DFT results

Compound & Space group & Functional & Remark & Energy at which direct absorption first reaches 1 per micrometre [eV] & Calculated onset–gap separation (E$_{onset}$ − E$_{gap}$) [eV] & Energy at which direct absorption first reaches 10 per micrometre [eV] & Direct absorption coefficient at 589 nm [per μm] & Ideal PCE at 0.5 μm absorber thickness (direct transitions only) [%] \\
\hline
Na$_{5}$NdW$_{4}$O$_{16}$ & I4$_{1}$/a & r2SCAN shifted to the HSE06 gap & 4f levels left out & 6.40 & 0.09 & 6.47 & 0.00 & 0.0 \\
CsLi$_{2}$SeBr & I4mm & r2SCAN+rVV10 shifted to the HSE06 gap & - & 4.30 & 0.08 & 4.92 & 0.00 & 0.0 \\
Na$_{2}$TlCl$_{3}$ & Pmc2$_{1}$ & r2SCAN shifted to the HSE06 gap + SOC & - & 4.20 & 0.42 & 4.53 & 0.00 & 0.0 \\
KNa$_{2}$LaBr$_{6}$ & R3 & r2SCAN+rVV10 shifted to the HSE06 gap & - & 5.86 & 0.05 & 5.92 & 0.00 & 0.0 \\
AuAsP$_{2}$O$_{8}$ & C2/m & r2SCAN shifted to the HSE06 gap & - & 3.28 & 0.26 & 5.89 & 0.00 & 2.2 \\
CaAl12O19 & P63mc & r2SCAN shifted to the HSE06 gap & - & 6.95 & 0.56 & 7.61 & 0.00 & 0.0 \\
C$_{12}$H$_{18}$N$_{2}$O$_{2}$ & C2/c & r2SCAN+rVV10 shifted to the HSE06 gap & - & 4.25 & 0.04 & 4.27 & 0.00 & 0.0 \\
KGaOS & Pmc2$_{1}$ & r2SCAN shifted to the HSE06 gap & - & 3.97 & 0.24 & 4.64 & 0.00 & 0.0 \\
(H$_{3}$O)$_{2}$ZrF$_{6}$ & C2/c & r2SCAN+rVV10 shifted to the HSE06 gap & - & 8.69 & 0.01 & 9.11 & 0.00 & 0.0 \\
KGd(BH$_{4}$)$_{4}$ & P2$_{1}$/c & r2SCAN shifted to the HSE06 gap & - & 6.00 & 0.16 & 6.76 & 0.00 & 0.0 \\
Na$_{3}$BiMg$_{2}$O$_{6}$ & C2/m & r2SCAN shifted to the HSE06 gap & - & 3.77 & 0.19 & 3.99 & 0.00 & 0.3 \\
Cs$_{2}$FeBr$_{4}$ & P$\bar{1}$ & r2SCAN+U+rVV10 shifted to the HSE06 gap & - & 3.81 & 0.23 & 4.88 & 0.00 & 0.3 \\